Q: What does PBE+D3(BJ) give for hexagonal SbTaAs2Cl2 (P-6m2)?
A: The DOS near E_F (about ±0.2 eV) is 0.513 states/eV per atom.

Task: estimate the r2SCAN meta-GGA result for orthorhombic NbRuO4 (Cmmm) (under biaxial strain of -0.5% in the (010) plane).
Answer: cell volume per atom 11.1 Å³/atom

Q: What does DFT-LDA give for CuS (P42/mmc) (at 10 GPa)?
A: The calculated band-gap energy is 0.00 eV.

Task: estimate the r2SCAN meta-GGA result for trigonal HfSSe (P3m1) (under biaxial strain of +3% in the (0001) plane).
Answer: calculated band-gap energy 1.12 eV

Q: What does optB86b-vdW give for a freestanding sheet of BiSbTe3?
A: The ionization potential is 5.30 eV.

Q: What does PET-OMat-S (machine-learned potential) give for Cr2Te3 (R-3)?
A: The lowest optical phonon frequency at Γ (imaginary shown as negative) is 77.42 1/cm.

Q: What does DFT (PBEsol) give for monoclinic Al12As9SbP2 (Pm) (under biaxial strain of +2.4% in the (010) plane)?
A: The harmonic average of the effective mass of holes over crystal directions is 0.228 m₀.

Q: What does DFT-LDA give for Cd6S3Se2Te (P31m)?
A: The calculated direct gap E_g,dir is 0.389 eV.

Q: What does DFT (PBEsol) give for tetragonal HfTiO4 (I-4m2) ([001] axis strained uniaxially by +3%)?
A: The mean transverse normal strain is -0.923 %.

Q: What does LDA+U give for ErRh3C (Pm-3m)?
A: The largest atomic spin magnetic moment is 2.973 Bohr magnetons.

Task: estimate the DFT (PBE) result for tetragonal BaSrAl7Ge (P4mm) (under biaxial strain of +3% in the (001) plane).
Answer: DOS near E_F (about ±0.2 eV) 0.350 states/eV per atom, total energy per atom referenced to zero strain 10.43 meV per atom and average of the two in-plane principal stresses (tension taken as positive) 2.385 GPa

Q: What does PBE+D3(BJ) give for cubic LiHgP (F-43m) (under biaxial strain of +3% in the (111) plane)?
A: The total energy per atom referenced to zero strain is 12.02 meV per atom and the average of the two in-plane principal stresses (tension taken as positive) is 3.275 GPa.

Task: estimate the DFT-LDA result for tetragonal CoNiSi4 (P4/mmm).
Answer: cell volume per atom 12.4 Å³/atom

Q: What does PW91 give for cubic Au2S (Pn-3m)?
A: The calculated band-gap energy is 1.95 eV.

Q: What does PET-OMat-S (machine-learned potential) give for tetragonal Mg2CdZnO4 (P4/mmm) ([110] axis strained uniaxially by +2%)?
A: The cell volume per atom is 11.2 Å³/atom.

Q: What does PBE+D3(BJ) give for Ba2PCl (R-3m) (+1.6% uniaxial strain along [11-20]) (remark: doubtful)?
A: The mean clamped-ion dielectric constant is 5.674 and the n_∞ (orientational average) is 2.382.

Q: What does TPSS give for trigonal CdAl2CGe (P3m1) (fixed ZnAl2CGe cell)?
A: The DOS near E_F (about ±0.2 eV) is 0.468 states/eV per atom.

Task: estimate the r2SCAN meta-GGA result for Nb2CN (P4/mmm).
Answer: calculated density 8.008 g/cm^3 and average nearest-neighbor distance 2.221 Å

Task: estimate the revTPSS result for monoclinic Nb4AsP3 (C2) (under biaxial strain of +1.6% in the (001) plane).
Answer: calculated band-gap energy 0.00 eV

Q: What does revPBE give for ReVS2Se2 (P-6m2)?
A: The DOS near E_F (about ±0.2 eV) is 0.737 states/eV per atom, the spin polarisation of the electronic states near the Fermi level is -19.10 % and the largest atomic spin magnetic moment is 0.580 Bohr magnetons.

Task: estimate the SevenNet-0 (machine-learned potential) result for SrPbZr2O6 (I-42m).
Answer: cell volume per atom 14.5 Å³/atom

Task: estimate the DFT (PBE) result for BaSr3Pb4 (Cm) (-0.5% biaxial strain in the (001) plane).
Answer: cell volume per atom 38.4 Å³/atom

Task: estimate the DFT (PBEsol) result for tetragonal LiSb (P4/mmm).
Answer: elastic Debye temperature θ_D 205.0 K

Task: estimate the DFT (PBEsol) result for rhombohedral GaAlP2 (R3m).
Answer: harmonic average of the effective mass of holes over crystal directions 0.262 m₀